1. Y3PtZn2 (space group No. 164): SOGGA11 mean density of states in a window of roughly ±0.2 eV centred on E_F 0.608 states/eV per atom
2. Y3SbSe2 (space group No. 71), lattice fixed to that of Y3SbTe2: HSE06 mean density of states in a window of roughly ±0.2 eV centred on E_F 0.444 states/eV per atom
3. α-VIr (space group Cmmm): PBEsol+SOC (remark: doubtful: the average over energy may be far from the value at the Fermi level itself, and can even change the other way) mean density of states in a window of roughly ±0.2 eV centred on E_F 0.682 states/eV per atom
4. Ir3Li (space group No. 123): v2-sregTM (remark: doubtful) mean density of states in a window of roughly ±0.2 eV centred on E_F 0.678 states/eV per atom
5. Rh3Zn2Sb (space group P-3m1): HSE06 mean density of states in a window of roughly ±0.2 eV centred on E_F 0.332 states/eV per atom, Hill shear modulus 70.75 GPa, isotropic Young's modulus in the Voigt–Reuss–Hill (VRH) scheme 188.8 GPa, elastic tensor component C11 298.2 GPa, elastic tensor component C12 139.4 GPa, elastic tensor component C13 132.4 GPa
6. ZrHf3N4 (space group No. 139), lattice fixed to that of ZrTi3N4: SG4 mean density of states in a window of roughly ±0.2 eV centred on E_F 0.259 states/eV per atom
7. NbV2 (space group Fd-3m): r²SCAN+rVV10 mean density of states in a window of roughly ±0.2 eV centred on E_F 1.502 states/eV per atom
8. Ta2TiNb3 (space group No. 166): WC mean density of states in a window of roughly ±0.2 eV centred on E_F 1.091 states/eV per atom
9. Ti2ZrRh (space group No. 123): HSE06 mean density of states in a window of roughly ±0.2 eV centred on E_F 0.698 states/eV per atom, Fermi velocity averaged over the Fermi surface 3.245 10⁵ m/s, Hill shear modulus 51.00 GPa, isotropic Young's modulus in the Voigt–Reuss–Hill (VRH) scheme 136.7 GPa, elastic tensor component C11 190.5 GPa, elastic tensor component C12 153.0 GPa
10. CaZnAg4 (space group F-43m): r2SCAN mean density of states in a window of roughly ±0.2 eV centred on E_F 0.476 states/eV per atom, direction-averaged ω_p 5.817 eV, ρ × λ (directional average) 11.54 10⁻¹⁶ Ω m²
11. Ag2AuIn (space group No. 160), lattice fixed to that of Ag2ZnIn: HSEsol mean density of states in a window of roughly ±0.2 eV centred on E_F 0.263 states/eV per atom
12. Al4AsS3 (space group No. 139): r2SCAN mean density of states in a window of roughly ±0.2 eV centred on E_F 0.318 states/eV per atom
13. Pd5CdSe (space group No. 123): HSE06 mean density of states in a window of roughly ±0.2 eV centred on E_F 0.242 states/eV per atom
14. rock-salt TiN (space group Fm-3m), +2.4% biaxial strain in the (111) plane, other dimensions held: r²SCAN-L mean density of states in a window of roughly ±0.2 eV centred on E_F 0.469 states/eV per atom, Fermi velocity averaged over the Fermi surface 6.386 10⁵ m/s, total energy per atom referenced to zero strain 21.60 meV atom⁻¹, mean in-plane stress σ_∥ (positive = tensile) 14.88 GPa
15. Zr3MnO (space group No. 221), -3% uniaxial deformation along [110]: BEEF-vdW mean density of states in a window of roughly ±0.2 eV centred on E_F 0.879 states/eV per atom, spin polarization near E_F -20.85 %, largest local spin magnetic moment μ_spin 3.450 Bohr magnetons, total energy per atom referenced to zero strain 7.221 meV atom⁻¹, uniaxial normal stress (compression negative) -4.260 GPa
16. MoP2 (space group No. 36), +2% equibiaxial strain in (100), other strain components zero: HSE06 mean density of states in a window of roughly ±0.2 eV centred on E_F 0.108 states/eV per atom, total energy per atom referenced to zero strain 17.14 meV atom⁻¹, mean in-plane stress σ_∥ (positive = tensile) 9.145 GPa
17. MgLa3N (space group No. 221), lattice fixed to that of MgY3N: TPSS mean density of states in a window of roughly ±0.2 eV centred on E_F 0.758 states/eV per atom
18. YScAs2 (space group No. 166): SCAN+rVV10 mean density of states in a window of roughly ±0.2 eV centred on E_F 0.103 states/eV per atom
19. CaAg5Ga (space group No. 119): LDA (VWN) mean density of states in a window of roughly ±0.2 eV centred on E_F 0.358 states/eV per atom
20. Au2P2Se3S (space group No. 1): rVV10 mean density of states in a window of roughly ±0.2 eV centred on E_F 0.214 states/eV per atom
21. BaSrCaFeO5 (space group No. 44): optB86b-vdW mean density of states in a window of roughly ±0.2 eV centred on E_F 0.423 states/eV per atom, spin polarization near E_F -88.95 %, largest local spin magnetic moment μ_spin 2.308 Bohr magnetons
22. Y2PtAl (space group No. 38), lattice fixed to that of La2PtAl: BEEF-vdW mean density of states in a window of roughly ±0.2 eV centred on E_F 1.103 states/eV per atom, Fermi velocity averaged over the Fermi surface 2.729 10⁵ m/s
23. Zr2CuAl (space group No. 139): r2SCAN mean density of states in a window of roughly ±0.2 eV centred on E_F 0.639 states/eV per atom, Fermi velocity averaged over the Fermi surface 3.615 10⁵ m/s, direction-averaged ω_p 3.663 eV, ab-plane unscreened plasma frequency 3.619 eV, Drude ħω_p (c-axis component) 3.750 eV, ρ × λ (directional average) 16.23 10⁻¹⁶ Ω m²
24. LaAg3Si (space group I4mm): PBEsol mean density of states in a window of roughly ±0.2 eV centred on E_F 0.627 states/eV per atom, Hill shear modulus 20.92 GPa, isotropic Young's modulus in the Voigt–Reuss–Hill (VRH) scheme 58.36 GPa, direction-averaged ω_p 4.383 eV, ab-plane unscreened plasma frequency 3.998 eV, Drude ħω_p (c-axis component) 5.065 eV